Simulation summary

formula & case & method & remark & result \\
\hline
hydroxylated α-Al2O3(0001) surface with 15.3 bridging OH groups per nm² & adsorbed product of the step O-H* + Ga2Cl6 → O-Ga2Cl5* + HCl, surface concentration Γ = 0.73 nm⁻² & r2SCAN on r2SCAN+rVV10 geometries & the product may have lower forms & shift of the vacuum level by the adsorbate (relative to the adsorbate-free surface) 2.14 eV \\
the reaction CH2C(O)O* → CHC(O)O* + H* on Ir(100) & - & harmonic transition-state theory on optB88-vdW//rev-vdW-DF2 & the same calculation in rev-vdW-DF2 missed its lab check on barriers & log10 of the forward rate constant in s⁻¹ (200 °C) 8.6; log10 of the forward rate constant in s⁻¹ (300 °C) 9.5; log10 of the forward rate constant in s⁻¹ (400 °C) 10.1; log10 of the backward rate constant in s⁻¹ (300 °C, per site at unit coverages) 6.3 \\
amorphous phase of In-Ga-Zn-O with 2:1:3 cation stoichiometry & In atom (bonded to 6 O; 2.81 Å from the defect) at interstitial H (charge +1; as a hydroxyl; nearest metals Zn at 2.6 Å, Ga at 2.8 Å, In at 2.8 Å, In at 2.8 Å and Ga at 2.9 Å) & DFT-r2SCAN & such values missed their lab check, which had only other elements; a learned potential made the glass; includes a lasting rearrangement of the glass & quadrupole coupling C_Q of ¹¹⁵In 166 MHz; field-gradient asymmetry η 0.54 \\
Si(100)-(2×1), with one H on each dimer atom, after adding 5.1 HCl per nm² & one impact of a neutral 25 eV Ar atom, θ = 0°, impact point 0.1 Å from the uppermost Si atom, impact parameter 1.65 Å to an Cl at +1.1 Å and 0.10 Å to an Si at 0 Å relative to the top, T_s = 0 K, depth positive below the highest host atom, negative above & r2SCAN molecular dynamics & one trajectory, not a mean & kinetic energy of the projectile (at 1.2 fs) 25.01 eV; kinetic energy of the projectile (at 7.1 fs) 24.90 eV; kinetic energy of the projectile (at 13 fs) 23.99 eV; kinetic energy of the projectile (at 19 fs) 20.34 eV; kinetic energy of the projectile (at 26.9 fs) 11.18 eV; kinetic energy of the projectile (at 31.5 fs) 4.76 eV \\
amorphous Si3N4 with 4.3 NH2 and 4.3 NH per nm² & etch step (*N)3SiF + HF(g) + H2O(g) → (*N)2SiF2 + *NH + H2O(g) (HF breaking the Si-N back bond, with H2O as the proton's relay), at the Si that starts bonded to F at 1.61, N at 1.74, N at 1.74 and N at 1.75 Å, whose 1.74 Å bond breaks, 1.16 nm² cell & rev-vdW-DF2//r2SCAN+rVV10 & r2SCAN+rVV10 missed its lab check on barriers; a higher saddle may lie on the way; a lower path may exist; its edge-sharing tetrahedra may be unusually reactive; one patch of a glass that a learned potential made; one site of one small amorphous model; the surface is metastable, as it has a lower form & activation barrier (from the adsorbed state) 2.17 eV \\
reaction Ru(CH2CHCHCH2)(PhEt)* + O* → Ru(PhEt)* + CH2CHCHCH2O* on Ru(10-15) precovered with 5.9 O per nm² & 1.69 nm² cell, PhEt: ethylbenzene & RPBE//rev-vdW-DF2 & the layer rearranges into a higher form than its reference, and a lower one may exist; the search may have missed a lower arrangement of the layer; only an estimate, as no saddle converged; the clean surface's cell may differ in width; the clean surface's value is doubtful & energy of the transition state less that on the clean surface, both relative to the gas 1.87 eV \\
the reaction Co(CH3CH(CH3)NCHCHNC(CH3)CH3)(iPr-dad)* → Co(iPr-dad)* + CH3CH(CH3)NCHCHNC(CH3)CH3* on Al/Co-terminated CoAl(110) & iPr-dad: 1,4-diisopropyl-1,4-diazabutadiene & RPBE//rev-vdW-DF2 & the program warned about an electronic state; the barrier may be far too high, as the path may not begin at the reactant's lowest pose & activation barrier from the adsorbed reactant 0.57 eV \\
hydroxylated monoclinic HfO2(-111), with 2.3 terminal OH, 2.3 bridging OH and 2.3 H2O per nm² & O atom (bonded to H and C, and to Hf of the surface) of intact adsorbed MeOH, coverage 0.76 per nm² & r2SCAN ΔSCF on r2SCAN+rVV10 geometries & not checked against measurements & core-level O 1s binding-energy shift (relative to O bonded to H and C in gaseous MeOH) -0.43 eV; initial-state part of the O 1s shift (relative to O bonded to H and C in gaseous MeOH) 1.58 eV; final-state (screening) part of the O 1s shift (relative to O bonded to H and C in gaseous MeOH) -2.01 eV \\
beryllium- and zirconium-codoped wurtzite AlN, with 12.5% and 12.5% of cation sites occupied, respectively & cell and ions relaxed to zero stress, single Al36Be6Zr6N48 SQS cell & HSE06 on r2SCAN+rVV10 geometries & this method missed its lab check & theoretical band gap (counting any defect levels) 3.4 eV \\
monoclinic zirconia & Tc atom occupying a Zr lattice site, charge +2, spin 1/2, about C1 symmetry, nucleus: O with 1 Tc at 1.97 Å and 3 Zr at 2.23 to 2.38 Å, 1.97 Å from the atom with the most spin & PBEsol on HSE06 geometries & - & isotropic ¹⁷O hyperfine coupling a -0.15 MHz; axial ¹⁷O hyperfine coupling b (A∥ = a + 2b) -5.97 MHz; quadrupole coupling eQVzz/h of ¹⁷O -4.21 MHz; net spin on the atom (in its Voronoi cell) 0.031 electrons \\
magnesium- and molybdenum-codoped wurtzite AlN, with 37.5% and 12.5% of cation sites occupied, respectively & fully relaxed, one Al24Mg18Mo6N48 SQS, uniform switching through the layered hexagonal (P6_3/mmc) structure & r2SCAN+rVV10 & not checked against measurements; an electronic state is unsure; a structure has almost no gap, so the k-mesh may be too coarse; a structure wasn't relaxed in its final electronic state; sensitive to the k-mesh or electronic state & switching barrier 35.4 meV per formula unit; energy of the reversed state relative to the start, with the dopants left in place 22.6 meV per formula unit \\
Hf0.5Zr0.5O2:(Y,P) in the polar Pca2₁ phase, on 3.12% and 3.12% of cation sites respectively & stress-free, one Hf15Zr15YPO64 SQS, monodomain, 1 = long axis, 3 = polarization direction with fluorite as the nonpolar reference & DFT-r2SCAN & not checked against measurements & elastic constant C44 84 GPa; elastic constant C55 74 GPa; elastic constant C66 112 GPa \\